Simulation summary

elementary step COH* + * → OH* + C* on Ir(100); rev-vdW-DF2; carbon-oxygen distance in the activated complex (bond being broken) 1.97 Å; absolute value of the transition-state imaginary frequency, frozen slab 295 cm⁻¹; net adsorbate charge at the transition state from Bader analysis -0.71 e; zero-point energy contribution to the forward activation barrier -0.04 eV
loss of one O atom from adsorbed CH3NC(CH3)(O)O to the Cu(111) surface, leaving CH3NC(CH3)O* and O*; rev-vdW-DF2; carbon-oxygen distance in the activated complex (bond being broken) 1.64 Å; absolute value of the transition-state imaginary frequency, frozen slab 283 cm⁻¹; net adsorbate charge at the transition state from Bader analysis -1.42 e; zero-point energy contribution to the forward activation barrier -0.02 eV